Formula & Space group & Method & Remark & Energy of mixing from LaNb2Ru3 and LaTa2Ru3 in the P4/mmm structure [meV/atom] \\
\hline
La2TaNb3Ru6 & I4mm & PBEsol & doubtful: the cell and its end members may not have kept one structure & -0.501 \\
La$_{2}$Ta$_{3}$NbRu$_{6}$ & I4mm & HSE03 & doubtful: the cell and its end members may not have kept one structure & -2.721 \\
LaTaNbRu3 & I4/mmm & BEEF-vdW & doubtful: the cell and its end members may not have kept one structure & 0.400 \\